DFT results

Ta2NpN4 in #63
functional: DFT (r2SCAN)
shortest Ta–N distance: 2.02 Å
shortest Np–N distance: 2.44 Å

Na2GeTeS4 in #82
functional: DFT (r2SCAN)
shortest Ge–S distance: 2.24 Å
shortest Te–S distance: 2.72 Å
shortest Na–S distance: 2.75 Å

Au8Pt in #139
functional: DFT (r2SCAN)
shortest Pt–Au distance: 2.82 Å
nearest-neighbour Au–Au distance: 2.84 Å

ordered Cd0.8Zn0.2F2 in #166
functional: DFT (r2SCAN)
shortest Zn–F distance: 2.04 Å
shortest Cd–F distance: 2.26 Å

CrGaGeO6 in #102
functional: r²SCAN+U
shortest Cr–O distance: 1.86 Å
shortest Ge–O distance: 1.88 Å
shortest Ga–O distance: 1.95 Å

Lu2Te4O11 in C2/c
functional: DFT (r2SCAN)
shortest Te–O distance: 1.84 Å
shortest Lu–O distance: 2.20 Å

(C4H8O2S2)(C4H6O4) in P-1
functional: r²SCAN+rVV10
shortest H–O distance: 1.01 Å
shortest C–H distance: 1.09 Å
shortest C–O distance: 1.22 Å
shortest O–S distance: 1.52 Å

Zn2Mg2Ba in #12
functional: DFT (r2SCAN)
nearest-neighbour Zn–Zn distance: 2.60 Å
shortest Mg–Zn distance: 2.77 Å
shortest Ba–Zn distance: 3.39 Å

Zr2PuNa2S6 in #12
functional: DFT (r2SCAN)
shortest Zr–S distance: 2.59 Å
shortest Pu–S distance: 2.76 Å
shortest Na–S distance: 2.83 Å

Np2In3YTe6 in #12
functional: r²SCAN+rVV10
shortest Y–Te distance: 3.09 Å
shortest Np–Te distance: 3.15 Å
shortest In–Te distance: 3.37 Å

Ru3Ho2Ge5 in #72
functional: DFT (r2SCAN)
shortest Ru–Ge distance: 2.40 Å
shortest Ho–Ge distance: 2.97 Å

LaYPd5Ga2 in P4/mmm
functional: DFT (r2SCAN)
shortest Pd–Ga distance: 2.47 Å
shortest La–Pd distance: 3.00 Å
nearest-neighbour Pd–Pd distance: 3.00 Å
shortest Y–Ga distance: 3.25 Å

Ta3Cr3C in Fd-3m
functional: DFT (r2SCAN)
shortest Ta–C distance: 2.17 Å
nearest-neighbour Cr–Cr distance: 2.45 Å

MnYbBaSe3 in #63
functional: r²SCAN+rVV10
shortest Mn–Se distance: 2.48 Å
shortest Yb–Se distance: 2.86 Å
shortest Ba–Se distance: 3.28 Å

ordered Hf0.5Zr1.5Co in #42
functional: DFT (r2SCAN)
shortest Hf–Co distance: 2.70 Å
shortest Zr–Co distance: 2.70 Å

Hf2Mg2BaO7 in #139
functional: DFT (r2SCAN)
shortest Hf–O distance: 2.06 Å
shortest Mg–O distance: 2.09 Å
shortest Ba–O distance: 2.94 Å

Zn2Au2Rh in #65
functional: DFT (r2SCAN)
shortest Rh–Zn distance: 2.58 Å
shortest Au–Zn distance: 2.68 Å

Tl2U2ZrSe6 in C2/m
functional: r²SCAN+rVV10
shortest Zr–Se distance: 2.73 Å
shortest U–Se distance: 2.90 Å
shortest Tl–Se distance: 3.24 Å

AuHf3CN in #164
functional: DFT (r2SCAN)
shortest Hf–C distance: 2.24 Å
shortest Hf–N distance: 2.26 Å
shortest Hf–Au distance: 2.87 Å

Sn2Ag2Sc2La in #166
functional: DFT (r2SCAN)
shortest Sc–Ag distance: 2.81 Å
shortest Ag–Sn distance: 2.88 Å
shortest La–Sn distance: 3.37 Å

Cs2NbI4Cl2 in I4/mmm
functional: r²SCAN+rVV10
shortest Nb–Cl distance: 2.36 Å
shortest Nb–I distance: 2.85 Å
shortest Cs–I distance: 3.89 Å

Al2GaV5 in #139
functional: DFT (r2SCAN)
nearest-neighbour Al–Al distance: 2.61 Å
shortest V–Ga distance: 2.61 Å
nearest-neighbour V–V distance: 2.61 Å

NbNiGe in I4/mmm
functional: DFT (r2SCAN)
shortest Ni–Ge distance: 2.41 Å
shortest Nb–Ge distance: 2.65 Å

Mg3Sc2Ca in #123
functional: DFT (r2SCAN)
shortest Sc–Mg distance: 3.13 Å
shortest Ca–Mg distance: 3.42 Å

RuLa3N in #62
functional: DFT (r2SCAN)
shortest La–N distance: 2.56 Å
shortest La–Ru distance: 2.77 Å

Ga3Au4CuSr2 in #115
functional: DFT (r2SCAN)
shortest Au–Ga distance: 2.56 Å
shortest Cu–Au distance: 2.60 Å
shortest Sr–Cu distance: 3.39 Å

Co3Y3Si7 in #38
functional: DFT (r2SCAN)
shortest Co–Si distance: 2.14 Å
shortest Y–Si distance: 2.95 Å

orthorhombic perovskite sodium iron trifluoride
functional: r²SCAN+U
shortest Fe–F distance: 2.00 Å
shortest Na–F distance: 2.25 Å

Hg2PbRb3F9 in #164
functional: DFT (r2SCAN)
shortest Hg–F distance: 2.26 Å
shortest Pb–F distance: 2.38 Å
shortest Rb–F distance: 2.99 Å

Ni3Pd2Pt6 in P-1
functional: DFT (r2SCAN)
shortest Ni–Pd distance: 2.65 Å
nearest-neighbour Pt–Pt distance: 2.66 Å
shortest Ni–Pt distance: 2.67 Å

Tb2PtAl6Si4 in R-3m
functional: DFT (r2SCAN)
shortest Al–Si distance: 2.49 Å
shortest Pt–Al distance: 2.52 Å
shortest Tb–Si distance: 2.94 Å

InYCsTe3 in #11
functional: r²SCAN+rVV10
shortest In–Te distance: 2.86 Å
shortest Y–Te distance: 3.03 Å
shortest Cs–Te distance: 3.71 Å